Simulation summary

Formula; Space group; System; Functional; Remark; Surface formation energy [J/m^2]
YPd2In2(013); P2_1/m, no. 11; -; r2SCAN; -; 1.06
Pd13B2; P-1; (101) surface; RPBE; -; 1.23
TaMo2(112); I4/mmm, no. 139; -; r2SCAN; -; 3.35
TiGeSb(113); P4/nmm, no. 129; -; r2SCAN; -; 1.12
Rb8Na16TaSb7Se32; I-42m; (101) surface; r2SCAN; may be polar; 0.36
PdAuSn2(11-20); P-3m1, no. 164; -; RPBE; -; 0.62
ScRhZn(001); Cmcm, no. 63; -; r2SCAN; -; 1.54
LaNiCuSn2(112); P4/nmm, no. 129; nonmagnetic calculation; r2SCAN; -; 1.08
Co7Ge8NbTe8(001); P1, no. 1; nonmagnetic calculation; r2SCAN; -; 0.63
Sr2RuNbO6; I4/m; (001) surface; r2SCAN; -; 1.32
Sm2FeIr3; R-3m; (01-12) surface; r2SCAN; -; 1.80
Li2AgSn; F-43m; (111) surface; r2SCAN; -; 0.62
BaCaGaF7; P2/c; (001) surface; r2SCAN; -; 0.34
Y12Bi3SbO28(100); C2/m, no. 12; -; r2SCAN; -; 1.10
In3AlO6(21-31); R-3, no. 148; -; r2SCAN; may be polar; 1.32
Zn3Al2S6(21-1); C2, no. 5; -; r2SCAN; -; 0.65
LiLuF4(100); I4_1/a, no. 88; -; r2SCAN; -; 0.73
La4Sb3(332); I-43d, no. 220; -; r2SCAN+rVV10; -; 1.08
Gd3ScTa12O36(010); Cm, no. 8; -; r2SCAN; -; 1.16
InAsO3(21-31); R3m, no. 160; -; r2SCAN; -; 0.87
Ru2NbAl; Fm-3m; (331) surface; r2SCAN+rVV10; -; 3.42
cristobalite-like GeSe2; I-42d; (112) surface; r2SCAN+rVV10; -; 0.50
Pd4GaGe(114); Pnma, no. 62; -; r2SCAN; -; 1.30
Cu5Au3; Cmmm; (010) surface; RPBE; -; 0.98